Relaxed structures from a DFT study of O at the Σ3 (111)[1-10] symmetric tilt grain boundary in bcc Ta

They can include metastable forms and reference structures, such as a clean host or a free molecule. Learned potentials proposed many of the starting structures, and made any amorphous part.

A periodic cell (OTa118), relaxed in r2SCAN with the first 15 atoms held:
119
Lattice="9.3474 0 0 4.6737 8.0951 0 0 0 28.5503" pbc="T T T"
Ta 2.171 1.253 0
Ta 7.177 1.253 0
Ta 4.674 2.698 0
Ta 9.347 3.693 0
Ta 4.674 5.588 0
Ta 7.872 6.249 0
Ta 10.823 6.249 0
Ta 0 0 1.422
Ta 4.674 0.102 1.476
Ta 2.425 3.997 1.476
Ta 6.923 3.997 1.476
Ta 0 0 27.129
Ta 4.674 0.102 27.075
Ta 2.425 3.997 27.075
Ta 6.923 3.997 27.075
Ta 9.348 2.568 2.446
Ta 6.9 6.808 2.447
Ta 11.795 6.808 2.447
Ta 4.673 2.694 2.585
Ta 9.347 5.397 2.687
Ta 2.368 1.361 3.306
Ta 6.979 1.361 3.307
Ta 4.674 5.363 3.299
Ta 7.046 4.069 4.277
Ta 11.65 4.068 4.277
Ta 9.347 8.048 4.297
Ta 4.673 8.091 4.28
Ta 9.347 2.683 5.221
Ta 6.989 6.751 5.233
Ta 11.705 6.75 5.233
Ta 4.673 2.699 5.308
Ta 9.347 5.399 6.058
Ta 2.331 1.339 6.166
Ta 7.015 1.339 6.166
Ta 4.673 5.407 6.174
Ta 7.01 4.061 7.099
Ta 11.684 4.061 7.099
Ta 9.346 8.082 7.138
Ta 4.673 8.084 7.159
Ta 9.347 2.719 8.028
Ta 4.673 2.716 8.125
Ta 7.004 6.735 8.118
Ta 11.689 6.735 8.118
Ta 2.325 1.352 8.971
Ta 7.021 1.352 8.971
Ta 4.673 5.412 9.041
Ta 9.346 5.393 8.95
Ta 9.347 8.094 9.93
Ta 2.365 4.063 9.953
Ta 6.979 4.062 9.953
Ta 4.673 8.061 10.007
Ta 9.347 2.7 10.858
Ta 4.672 2.709 11.013
Ta 7.015 6.728 11.075
Ta 11.678 6.729 11.076
Ta 2.277 1.358 11.692
Ta 7.069 1.359 11.691
Ta 9.346 5.286 11.698
Ta 4.673 5.401 11.969
Ta 9.346 7.966 12.684
Ta 9.347 0.091 12.844
Ta 7.06 3.99 12.822
Ta 11.633 3.991 12.822
Ta 2.584 1.29 14.274
Ta 6.764 1.289 14.274
O 4.674 1.351 14.275
Ta 9.347 2.729 14.277
Ta 4.674 3.563 14.276
Ta 9.348 5.611 14.273
Ta 6.315 6.354 14.275
Ta 12.381 6.354 14.277
Ta 9.348 0.091 15.707
Ta 7.062 3.992 15.729
Ta 11.636 3.991 15.729
Ta 9.348 7.968 15.867
Ta 4.675 5.402 16.582
Ta 9.349 5.288 16.849
Ta 2.278 1.36 16.858
Ta 7.071 1.359 16.857
Ta 4.675 2.71 17.538
Ta 7.017 6.73 17.476
Ta 11.68 6.73 17.477
Ta 9.348 2.702 17.692
Ta 4.675 8.063 18.544
Ta 4.675 0.001 18.621
Ta 2.368 4.064 18.598
Ta 6.982 4.064 18.598
Ta 4.675 5.414 19.51
Ta 2.327 1.353 19.58
Ta 7.022 1.354 19.579
Ta 9.349 5.395 19.599
Ta 4.675 2.716 20.426
Ta 7.007 6.737 20.433
Ta 11.691 6.736 20.433
Ta 9.348 2.721 20.523
Ta 4.675 8.085 21.391
Ta 9.349 8.084 21.413
Ta 7.011 4.062 21.451
Ta 11.685 4.062 21.452
Ta 2.333 1.34 22.385
Ta 7.017 1.34 22.384
Ta 4.675 5.408 22.377
Ta 9.348 5.4 22.492
Ta 4.675 2.7 23.243
Ta 9.348 2.684 23.329
Ta 6.99 6.751 23.318
Ta 11.707 6.752 23.318
Ta 7.046 4.069 24.274
Ta 11.65 4.069 24.274
Ta 9.348 8.048 24.254
Ta 4.675 8.092 24.271
Ta 2.369 1.362 25.244
Ta 6.98 1.362 25.244
Ta 4.674 5.363 25.252
Ta 9.348 5.397 25.865
Ta 4.675 2.695 25.966
Ta 9.348 2.568 26.105
Ta 6.9 6.809 26.103
Ta 11.796 6.808 26.104

A periodic cell (Ta118), relaxed in r2SCAN with the first 15 atoms held:
118
Lattice="9.3474 0 0 4.6737 8.0951 0 0 0 28.5503" pbc="T T T"
Ta 2.171 1.253 0
Ta 7.177 1.253 0
Ta 4.674 2.698 0
Ta 9.347 3.693 0
Ta 4.674 5.588 0
Ta 7.872 6.249 0
Ta 10.823 6.249 0
Ta 0 0 1.422
Ta 4.674 0.102 1.476
Ta 2.425 3.997 1.476
Ta 6.923 3.997 1.476
Ta 0 0 27.129
Ta 4.674 0.102 27.075
Ta 2.425 3.997 27.075
Ta 6.923 3.997 27.075
Ta 9.348 2.568 2.453
Ta 6.9 6.809 2.453
Ta 11.794 6.808 2.453
Ta 4.674 2.693 2.589
Ta 9.348 5.397 2.686
Ta 2.369 1.362 3.318
Ta 6.978 1.362 3.319
Ta 4.674 5.361 3.306
Ta 7.046 4.07 4.286
Ta 11.65 4.069 4.286
Ta 9.347 8.047 4.309
Ta 4.674 8.092 4.287
Ta 9.347 2.686 5.235
Ta 6.988 6.753 5.242
Ta 11.706 6.752 5.243
Ta 4.674 2.698 5.32
Ta 9.347 5.405 6.076
Ta 2.333 1.34 6.183
Ta 7.014 1.34 6.183
Ta 4.674 5.407 6.184
Ta 7.011 4.059 7.114
Ta 11.684 4.059 7.114
Ta 4.674 8.087 7.168
Ta 9.347 8.088 7.168
Ta 9.348 2.717 8.046
Ta 4.674 2.713 8.15
Ta 7.005 6.736 8.136
Ta 11.69 6.736 8.135
Ta 2.329 1.35 8.999
Ta 7.019 1.35 8.999
Ta 9.347 5.397 8.978
Ta 4.674 5.406 9.053
Ta 2.365 4.072 9.974
Ta 6.981 4.071 9.974
Ta 4.674 8.059 10.003
Ta 9.347 8.093 9.97
Ta 9.348 2.704 10.876
Ta 4.673 2.695 11.092
Ta 7.017 6.749 11.094
Ta 11.677 6.749 11.094
Ta 2.272 1.391 11.724
Ta 7.076 1.392 11.723
Ta 9.347 5.322 11.718
Ta 4.674 5.396 11.966
Ta 4.674 0.002 12.752
Ta 9.347 0.075 12.834
Ta 7.078 4.012 12.832
Ta 11.616 4.012 12.832
Ta 2.552 1.224 14.275
Ta 6.796 1.224 14.275
Ta 9.348 2.702 14.275
Ta 4.674 3.545 14.275
Ta 9.348 5.652 14.275
Ta 6.281 6.322 14.275
Ta 12.414 6.322 14.275
Ta 9.348 0.074 15.717
Ta 7.079 4.012 15.718
Ta 11.617 4.012 15.718
Ta 4.674 0.002 15.8
Ta 4.674 5.396 16.585
Ta 2.272 1.392 16.827
Ta 7.076 1.391 16.826
Ta 9.348 5.322 16.832
Ta 4.675 2.695 17.459
Ta 7.018 6.749 17.456
Ta 11.678 6.749 17.457
Ta 9.348 2.704 17.675
Ta 4.674 8.059 18.548
Ta 2.367 4.071 18.576
Ta 6.983 4.072 18.576
Ta 9.348 8.093 18.58
Ta 4.674 5.406 19.498
Ta 2.329 1.35 19.552
Ta 7.019 1.35 19.551
Ta 9.348 5.397 19.572
Ta 4.674 2.713 20.401
Ta 7.005 6.736 20.415
Ta 11.691 6.735 20.415
Ta 9.348 2.717 20.505
Ta 7.011 4.059 21.436
Ta 11.685 4.059 21.436
Ta 4.674 8.087 21.383
Ta 9.348 8.088 21.382
Ta 2.334 1.34 22.368
Ta 7.015 1.34 22.368
Ta 4.674 5.407 22.367
Ta 9.348 5.404 22.474
Ta 4.674 2.698 23.231
Ta 9.348 2.686 23.315
Ta 6.989 6.752 23.308
Ta 11.707 6.753 23.308
Ta 9.348 8.047 24.242
Ta 7.045 4.069 24.265
Ta 11.649 4.069 24.265
Ta 4.674 8.092 24.264
Ta 2.37 1.362 25.232
Ta 6.979 1.362 25.232
Ta 4.674 5.361 25.244
Ta 9.348 5.397 25.865
Ta 4.674 2.693 25.962
Ta 9.348 2.568 26.097
Ta 6.901 6.808 26.097
Ta 11.795 6.808 26.097

A slab (OTa118, net moment 0.4 μB), relaxed in r2SCAN with the first 15 atoms held:
119
Lattice="9.3474 0 0 4.6737 8.0951 0 0 0 40.89" pbc="T T F"
Ta 4.674 0.081 19.424
Ta 2.422 3.983 19.418
Ta 6.926 3.983 19.418
Ta 4.675 8.084 19.473
Ta 2.164 1.237 20.904
Ta 7.184 1.237 20.904
Ta 4.674 2.682 20.896
Ta 9.348 3.675 20.901
Ta 4.674 5.579 20.894
Ta 7.875 6.229 20.901
Ta 10.821 6.229 20.901
Ta 4.675 8.074 22.334
Ta 4.674 0.076 22.375
Ta 2.42 3.981 22.373
Ta 6.929 3.981 22.373
Ta 4.674 5.307 6.483
Ta 9.348 5.307 6.49
Ta 7.009 6.761 7.215
Ta 11.687 6.761 7.216
Ta 4.674 2.617 7.27
Ta 9.348 2.62 7.26
Ta 7.01 4.1 8.018
Ta 11.686 4.1 8.018
Ta 9.348 7.945 8.065
Ta 4.674 7.952 8.065
Ta 2.339 1.347 8.827
Ta 7.01 1.347 8.827
Ta 4.674 5.33 9.091
Ta 9.348 5.332 9.099
Ta 4.674 2.651 9.928
Ta 9.348 2.653 9.919
Ta 7.012 6.736 9.986
Ta 11.684 6.736 9.986
Ta 2.334 4 10.901
Ta 7.015 4 10.901
Ta 4.674 8.086 10.88
Ta 9.348 8.076 10.905
Ta 2.331 1.312 11.829
Ta 7.018 1.312 11.829
Ta 4.674 5.392 11.871
Ta 9.348 5.386 11.889
Ta 4.674 2.673 12.768
Ta 9.348 2.685 12.774
Ta 7.021 6.729 12.823
Ta 11.675 6.729 12.823
Ta 4.674 8.081 13.707
Ta 2.33 4.032 13.751
Ta 7.019 4.032 13.751
Ta 9.348 8.07 13.759
Ta 2.327 1.33 14.699
Ta 7.021 1.33 14.699
Ta 4.674 5.386 14.714
Ta 9.348 5.377 14.824
Ta 4.674 2.676 15.59
Ta 9.348 2.66 15.663
Ta 6.998 6.742 15.666
Ta 11.698 6.742 15.667
Ta 7.05 4.051 16.594
Ta 11.646 4.051 16.594
Ta 9.348 8.034 16.608
Ta 4.674 8.079 16.6
Ta 2.366 1.349 17.575
Ta 6.983 1.349 17.574
Ta 4.674 5.347 17.575
Ta 9.348 5.381 18.204
Ta 4.674 2.681 18.309
Ta 9.348 2.558 18.444
Ta 6.9 6.794 18.448
Ta 11.796 6.794 18.449
Ta 9.348 2.546 23.361
Ta 6.898 6.792 23.367
Ta 11.799 6.79 23.364
Ta 4.674 2.675 23.485
Ta 9.348 5.375 23.581
Ta 2.364 1.343 24.234
Ta 6.982 1.343 24.231
Ta 4.675 5.34 24.228
Ta 11.644 4.049 25.187
Ta 7.055 4.051 25.186
Ta 9.348 8.024 25.188
Ta 4.674 8.072 25.205
Ta 4.675 2.676 26.199
Ta 9.35 2.663 26.157
Ta 6.998 6.734 26.161
Ta 11.697 6.728 26.157
Ta 9.349 5.375 27.009
Ta 2.329 1.327 27.107
Ta 7.021 1.315 27.101
Ta 4.675 5.385 27.104
Ta 2.327 4.032 28.028
Ta 7.024 4.033 28.015
Ta 9.342 8.063 28.032
Ta 4.682 8.079 28.126
Ta 4.668 2.68 28.984
Ta 9.35 2.707 29.016
Ta 7.017 6.721 29.028
Ta 11.667 6.705 29.018
Ta 7.026 1.313 29.922
Ta 4.668 5.382 29.937
Ta 9.333 5.378 29.924
Ta 2.312 1.344 29.955
Ta 7.016 4.032 30.847
Ta 9.322 8.063 30.847
Ta 11.656 4.057 30.896
Ta 4.695 8.077 30.92
Ta 4.665 2.656 31.745
Ta 9.344 2.673 31.955
Ta 11.711 6.737 31.983
Ta 6.96 6.757 32.012
Ta 9.268 5.378 32.681
Ta 6.952 1.376 32.767
Ta 4.695 5.242 32.792
Ta 2.367 1.434 32.917
Ta 4.667 7.967 33.485
Ta 9.43 7.991 33.515
Ta 7.107 3.973 33.574
Ta 11.592 4.352 33.669
Ta 4.696 2.579 34.361
O 2.686 2.634 34.607

A slab (OTa118, net moment 1.7 μB), relaxed in r2SCAN with the first 15 atoms held:
119
Lattice="9.3474 0 0 4.6737 8.0951 0 0 0 40.89" pbc="T T F"
Ta 4.674 0.081 19.424
Ta 2.422 3.983 19.418
Ta 6.926 3.983 19.418
Ta 4.675 8.084 19.473
Ta 2.164 1.237 20.904
Ta 7.184 1.237 20.904
Ta 4.674 2.682 20.896
Ta 9.348 3.675 20.901
Ta 4.674 5.579 20.894
Ta 7.875 6.229 20.901
Ta 10.821 6.229 20.901
Ta 4.675 8.074 22.334
Ta 4.674 0.076 22.375
Ta 2.42 3.981 22.373
Ta 6.929 3.981 22.373
O 8.371 3.651 6.206
Ta 4.656 5.26 6.501
Ta 9.272 5.445 6.47
Ta 9.607 2.432 7.154
Ta 4.556 2.572 7.249
Ta 11.708 6.784 7.2
Ta 6.971 6.869 7.257
Ta 7.036 4.039 7.819
Ta 11.666 4.112 8.027
Ta 4.634 7.915 8.136
Ta 9.382 7.965 8.078
Ta 2.349 1.338 8.859
Ta 7.019 1.353 8.863
Ta 4.674 5.31 9.094
Ta 9.33 5.357 9.086
Ta 9.351 2.644 9.882
Ta 4.687 2.654 9.928
Ta 7 6.715 9.994
Ta 11.678 6.744 9.996
Ta 2.321 3.999 10.907
Ta 7.022 3.989 10.859
Ta 4.667 8.084 10.907
Ta 9.344 8.079 10.917
Ta 2.321 1.321 11.846
Ta 7.023 1.323 11.837
Ta 4.673 5.378 11.868
Ta 9.338 5.383 11.881
Ta 4.68 2.671 12.769
Ta 9.345 2.696 12.782
Ta 7.02 6.722 12.815
Ta 11.671 6.731 12.827
Ta 2.331 4.032 13.749
Ta 7.023 4.03 13.742
Ta 4.675 8.08 13.711
Ta 9.345 8.075 13.762
Ta 2.327 1.332 14.703
Ta 7.021 1.333 14.699
Ta 4.676 5.384 14.71
Ta 9.348 5.376 14.818
Ta 4.676 2.678 15.591
Ta 9.346 2.663 15.661
Ta 6.996 6.74 15.664
Ta 11.697 6.742 15.664
Ta 7.049 4.052 16.594
Ta 11.645 4.053 16.595
Ta 9.345 8.033 16.607
Ta 4.672 8.08 16.599
Ta 2.364 1.348 17.576
Ta 6.98 1.351 17.577
Ta 4.674 5.346 17.574
Ta 9.348 5.381 18.206
Ta 4.673 2.681 18.312
Ta 9.347 2.557 18.445
Ta 6.899 6.793 18.448
Ta 11.796 6.794 18.447
Ta 9.348 2.546 23.363
Ta 6.897 6.79 23.365
Ta 11.799 6.79 23.364
Ta 4.674 2.675 23.485
Ta 9.348 5.375 23.581
Ta 2.366 1.344 24.229
Ta 6.983 1.344 24.229
Ta 4.674 5.34 24.226
Ta 7.055 4.051 25.186
Ta 11.641 4.051 25.186
Ta 9.348 8.024 25.186
Ta 4.674 8.073 25.204
Ta 4.674 2.676 26.198
Ta 9.348 2.663 26.156
Ta 7 6.731 26.156
Ta 11.697 6.731 26.156
Ta 9.348 5.374 27.009
Ta 2.329 1.322 27.102
Ta 7.02 1.322 27.102
Ta 4.674 5.383 27.1
Ta 7.025 4.034 28.024
Ta 11.671 4.034 28.024
Ta 9.348 8.055 28.025
Ta 4.674 8.073 28.125
Ta 4.675 2.675 28.974
Ta 9.348 2.699 29.025
Ta 7.03 6.712 29.026
Ta 11.666 6.712 29.026
Ta 2.324 1.315 29.934
Ta 7.025 1.316 29.934
Ta 4.674 5.387 29.935
Ta 9.348 5.372 29.949
Ta 2.328 4.025 30.854
Ta 7.021 4.025 30.854
Ta 4.674 8.067 30.926
Ta 9.348 8.056 30.854
Ta 4.674 2.671 31.744
Ta 9.348 2.641 31.99
Ta 6.989 6.729 31.991
Ta 11.707 6.729 31.99
Ta 9.348 5.367 32.75
Ta 2.415 1.364 32.774
Ta 6.934 1.365 32.775
Ta 4.674 5.279 32.775
Ta 2.339 4.017 33.546
Ta 7.008 4.019 33.546
Ta 4.674 8.066 33.49
Ta 9.349 8.067 33.546
Ta 4.674 2.668 34.381

A slab (OTa118), relaxed in r2SCAN with the first 15 atoms held:
119
Lattice="9.3474 0 0 4.6737 8.0951 0 0 0 40.89" pbc="T T F"
Ta 4.674 0.081 19.424
Ta 2.422 3.983 19.418
Ta 6.926 3.983 19.418
Ta 4.675 8.084 19.473
Ta 2.164 1.237 20.904
Ta 7.184 1.237 20.904
Ta 4.674 2.682 20.896
Ta 9.348 3.675 20.901
Ta 4.674 5.579 20.894
Ta 7.875 6.229 20.901
Ta 10.821 6.229 20.901
Ta 4.675 8.074 22.334
Ta 4.674 0.076 22.375
Ta 2.42 3.981 22.373
Ta 6.929 3.981 22.373
Ta 4.675 5.307 6.483
Ta 9.348 5.307 6.49
Ta 7.009 6.761 7.216
Ta 11.687 6.76 7.216
Ta 4.674 2.616 7.271
Ta 9.348 2.62 7.261
Ta 7.01 4.1 8.018
Ta 11.686 4.1 8.018
Ta 9.348 7.944 8.065
Ta 4.674 7.951 8.065
Ta 2.339 1.347 8.827
Ta 7.01 1.347 8.827
Ta 4.674 5.33 9.091
Ta 9.348 5.332 9.099
Ta 4.674 2.65 9.928
Ta 9.348 2.653 9.92
Ta 7.012 6.736 9.987
Ta 11.684 6.736 9.986
Ta 2.334 4 10.902
Ta 7.015 4 10.902
Ta 4.674 8.086 10.88
Ta 9.348 8.076 10.905
Ta 2.331 1.312 11.829
Ta 7.018 1.312 11.829
Ta 4.675 5.392 11.872
Ta 9.348 5.386 11.89
Ta 4.674 2.673 12.768
Ta 9.348 2.685 12.774
Ta 7.021 6.729 12.823
Ta 11.675 6.729 12.823
Ta 4.674 8.081 13.707
Ta 2.33 4.032 13.752
Ta 7.019 4.032 13.751
Ta 9.348 8.07 13.76
Ta 2.327 1.33 14.699
Ta 7.021 1.33 14.699
Ta 4.674 5.386 14.714
Ta 9.348 5.376 14.825
Ta 4.674 2.676 15.589
Ta 9.348 2.66 15.664
Ta 6.998 6.742 15.667
Ta 11.699 6.742 15.667
Ta 7.049 4.051 16.594
Ta 11.647 4.051 16.594
Ta 9.348 8.034 16.608
Ta 4.674 8.079 16.6
Ta 2.366 1.349 17.575
Ta 6.983 1.349 17.575
Ta 4.674 5.347 17.575
Ta 9.348 5.381 18.204
Ta 4.675 2.682 18.31
Ta 9.348 2.558 18.445
Ta 6.9 6.794 18.449
Ta 11.796 6.794 18.449
Ta 9.348 2.546 23.361
Ta 6.897 6.79 23.363
Ta 11.796 6.789 23.364
Ta 4.674 2.675 23.484
Ta 9.346 5.374 23.586
Ta 2.365 1.344 24.229
Ta 6.981 1.342 24.227
Ta 4.672 5.34 24.224
Ta 7.05 4.049 25.186
Ta 11.643 4.049 25.189
Ta 9.347 8.027 25.189
Ta 4.672 8.072 25.201
Ta 4.678 2.678 26.206
Ta 9.349 2.658 26.154
Ta 6.995 6.735 26.154
Ta 11.694 6.73 26.152
Ta 9.345 5.373 26.998
Ta 2.337 1.328 27.103
Ta 7.021 1.317 27.104
Ta 4.671 5.388 27.101
Ta 2.331 4.036 28.03
Ta 7.021 4.032 28.017
Ta 9.353 8.063 28.032
Ta 4.685 8.08 28.118
Ta 4.678 2.678 28.985
Ta 9.348 2.691 29.01
Ta 7.022 6.719 29.01
Ta 11.672 6.716 29.014
Ta 7.034 1.303 29.94
Ta 4.666 5.404 29.94
Ta 9.315 5.355 29.887
Ta 2.35 1.333 29.954
Ta 6.993 4.012 30.899
Ta 11.653 4.044 30.876
Ta 9.351 8.032 30.876
Ta 4.706 8.088 30.922
Ta 4.66 2.666 31.773
Ta 9.356 2.586 31.983
Ta 11.711 6.736 32.038
Ta 6.942 6.769 31.983
Ta 9.094 5.223 32.64
Ta 6.949 1.358 32.754
Ta 4.674 5.303 32.754
Ta 2.46 1.395 32.866
Ta 0.078 0.018 33.507
Ta 6.842 3.924 33.636
Ta 11.667 4.182 33.567
Ta 9.474 7.974 33.566
O 10.55 6.065 33.798
Ta 4.602 2.631 34.429

A slab (OTa118, net moment 2 μB), relaxed in r2SCAN with the first 15 atoms held:
119
Lattice="9.3474 0 0 4.6737 8.0951 0 0 0 40.89" pbc="T T F"
Ta 4.674 0.081 19.424
Ta 2.422 3.983 19.418
Ta 6.926 3.983 19.418
Ta 4.675 8.084 19.473
Ta 2.164 1.237 20.904
Ta 7.184 1.237 20.904
Ta 4.674 2.682 20.896
Ta 9.348 3.675 20.901
Ta 4.674 5.579 20.894
Ta 7.875 6.229 20.901
Ta 10.821 6.229 20.901
Ta 4.675 8.074 22.334
Ta 4.674 0.076 22.375
Ta 2.42 3.981 22.373
Ta 6.929 3.981 22.373
Ta 4.674 5.207 6.393
Ta 9.348 5.259 6.455
Ta 4.674 2.568 7.09
Ta 9.348 2.562 7.21
Ta 6.974 6.642 7.179
Ta 11.721 6.643 7.178
Ta 2.339 3.995 7.976
Ta 7.01 3.994 7.976
Ta 9.348 7.845 7.962
Ta 4.674 7.873 8.008
Ta 2.288 1.226 8.76
Ta 7.061 1.226 8.76
Ta 4.674 5.231 9.062
Ta 9.348 5.244 9.073
Ta 4.674 2.316 9.664
Ta 9.348 2.6 9.892
Ta 7 6.658 9.957
Ta 11.696 6.658 9.956
Ta 4.674 8.086 10.843
Ta 2.401 3.945 10.873
O 4.674 3.94 10.907
Ta 6.948 3.944 10.873
Ta 9.348 7.958 10.852
Ta 2.339 1.275 11.798
Ta 7.009 1.275 11.798
Ta 9.348 5.324 11.852
Ta 4.674 5.62 12.053
Ta 4.674 2.669 12.717
Ta 9.348 2.676 12.74
Ta 7.06 6.738 12.829
Ta 11.636 6.738 12.829
Ta 0.001 0 13.713
Ta 2.332 4.031 13.749
Ta 7.016 4.03 13.749
Ta 9.348 8.06 13.746
Ta 2.351 1.331 14.686
Ta 6.997 1.331 14.686
Ta 4.674 5.399 14.779
Ta 9.348 5.366 14.803
Ta 9.348 2.649 15.632
Ta 4.674 2.673 15.581
Ta 7.005 6.745 15.674
Ta 11.691 6.745 15.674
Ta 7.054 4.045 16.591
Ta 11.642 4.045 16.591
Ta 9.348 8.028 16.607
Ta 4.674 8.085 16.613
Ta 2.367 1.349 17.569
Ta 6.982 1.35 17.569
Ta 4.674 5.345 17.597
Ta 9.348 5.384 18.211
Ta 4.674 2.676 18.308
Ta 9.348 2.558 18.434
Ta 6.904 6.798 18.448
Ta 11.792 6.798 18.448
Ta 9.348 2.546 23.363
Ta 6.897 6.79 23.364
Ta 11.799 6.79 23.364
Ta 4.675 2.675 23.483
Ta 9.348 5.375 23.581
Ta 2.366 1.343 24.229
Ta 6.984 1.343 24.229
Ta 4.675 5.34 24.226
Ta 7.056 4.051 25.185
Ta 11.641 4.051 25.185
Ta 9.348 8.023 25.185
Ta 4.675 8.072 25.205
Ta 4.675 2.676 26.197
Ta 9.348 2.662 26.155
Ta 7 6.73 26.156
Ta 11.697 6.73 26.156
Ta 9.348 5.373 27.007
Ta 2.329 1.321 27.102
Ta 7.02 1.321 27.102
Ta 4.675 5.382 27.099
Ta 7.026 4.034 28.024
Ta 11.671 4.034 28.024
Ta 9.348 8.054 28.024
Ta 4.675 8.072 28.125
Ta 4.675 2.675 28.973
Ta 9.348 2.698 29.024
Ta 7.03 6.712 29.025
Ta 11.667 6.712 29.025
Ta 2.324 1.315 29.934
Ta 7.025 1.315 29.934
Ta 4.674 5.386 29.934
Ta 9.348 5.371 29.947
Ta 2.328 4.024 30.854
Ta 7.021 4.024 30.854
Ta 4.675 8.067 30.926
Ta 9.349 8.055 30.854
Ta 4.675 2.67 31.744
Ta 9.349 2.64 31.989
Ta 6.989 6.728 31.99
Ta 11.708 6.729 31.99
Ta 9.348 5.367 32.75
Ta 2.415 1.363 32.774
Ta 6.935 1.364 32.774
Ta 4.674 5.279 32.775
Ta 2.339 4.016 33.546
Ta 7.009 4.018 33.546
Ta 4.675 8.065 33.491
Ta 9.349 8.066 33.546
Ta 4.675 2.667 34.381

A slab (OTa118, net moment 1.7 μB), relaxed in r2SCAN with the first 15 atoms held:
119
Lattice="9.3474 0 0 4.6737 8.0951 0 0 0 40.89" pbc="T T F"
Ta 4.674 0.081 19.424
Ta 2.422 3.983 19.418
Ta 6.926 3.983 19.418
Ta 4.675 8.084 19.473
Ta 2.164 1.237 20.904
Ta 7.184 1.237 20.904
Ta 4.674 2.682 20.896
Ta 9.348 3.675 20.901
Ta 4.674 5.579 20.894
Ta 7.875 6.229 20.901
Ta 10.821 6.229 20.901
Ta 4.675 8.074 22.334
Ta 4.674 0.076 22.375
Ta 2.42 3.981 22.373
Ta 6.929 3.981 22.373
O 9.341 3.728 5.536
Ta 9.348 5.487 6.3
Ta 4.674 5.277 6.466
Ta 9.349 2.672 7.176
Ta 6.963 6.791 7.208
Ta 11.733 6.791 7.208
Ta 4.674 2.611 7.287
Ta 9.348 7.946 8.025
Ta 6.984 4.11 8.062
Ta 11.712 4.11 8.061
Ta 4.675 7.963 8.088
Ta 2.323 1.356 8.809
Ta 7.026 1.356 8.809
Ta 9.348 5.336 9.022
Ta 4.674 5.332 9.093
Ta 9.348 2.664 9.937
Ta 4.674 2.64 9.958
Ta 7.015 6.732 9.983
Ta 11.682 6.732 9.983
Ta 2.33 4.001 10.907
Ta 7.019 4.001 10.906
Ta 4.675 8.093 10.885
Ta 9.348 8.052 10.892
Ta 2.332 1.31 11.815
Ta 7.017 1.31 11.815
Ta 4.674 5.39 11.881
Ta 9.348 5.381 11.876
Ta 4.674 2.666 12.777
Ta 9.348 2.69 12.781
Ta 7.023 6.731 12.826
Ta 11.673 6.731 12.826
Ta 7.016 4.034 13.75
Ta 4.674 8.082 13.703
Ta 2.332 4.034 13.75
Ta 9.348 8.066 13.757
Ta 2.328 1.329 14.694
Ta 7.021 1.329 14.694
Ta 4.674 5.389 14.712
Ta 9.348 5.377 14.82
Ta 4.674 2.676 15.591
Ta 9.348 2.661 15.663
Ta 7 6.742 15.67
Ta 11.697 6.742 15.67
Ta 7.051 4.049 16.594
Ta 11.645 4.05 16.594
Ta 9.348 8.032 16.61
Ta 4.674 8.081 16.597
Ta 2.367 1.349 17.574
Ta 6.982 1.349 17.574
Ta 4.674 5.346 17.571
Ta 9.348 5.381 18.204
Ta 4.674 2.681 18.311
Ta 9.348 2.557 18.444
Ta 6.899 6.793 18.448
Ta 11.797 6.793 18.449
Ta 9.348 2.546 23.363
Ta 6.898 6.79 23.364
Ta 11.799 6.79 23.364
Ta 4.675 2.676 23.484
Ta 9.348 5.375 23.582
Ta 2.366 1.344 24.229
Ta 6.983 1.344 24.229
Ta 4.674 5.34 24.227
Ta 7.055 4.051 25.186
Ta 11.641 4.052 25.186
Ta 9.348 8.024 25.186
Ta 4.674 8.073 25.204
Ta 4.674 2.676 26.198
Ta 9.348 2.663 26.156
Ta 7 6.731 26.156
Ta 11.697 6.731 26.156
Ta 9.348 5.374 27.009
Ta 2.329 1.322 27.103
Ta 7.02 1.322 27.103
Ta 4.674 5.383 27.1
Ta 7.025 4.034 28.025
Ta 11.671 4.034 28.025
Ta 9.348 8.055 28.026
Ta 4.674 8.073 28.125
Ta 4.674 2.675 28.974
Ta 9.348 2.699 29.025
Ta 7.03 6.713 29.026
Ta 11.666 6.713 29.026
Ta 2.324 1.316 29.935
Ta 7.025 1.316 29.935
Ta 4.674 5.387 29.935
Ta 9.348 5.372 29.948
Ta 2.327 4.025 30.855
Ta 7.021 4.025 30.855
Ta 4.674 8.068 30.926
Ta 9.348 8.056 30.855
Ta 4.674 2.671 31.745
Ta 9.348 2.641 31.99
Ta 6.989 6.729 31.991
Ta 11.708 6.729 31.991
Ta 2.415 1.364 32.776
Ta 6.935 1.365 32.776
Ta 4.674 5.28 32.776
Ta 9.348 5.367 32.751
Ta 2.34 4.018 33.547
Ta 7.009 4.019 33.547
Ta 4.674 8.066 33.492
Ta 9.349 8.067 33.547
Ta 4.674 2.668 34.381
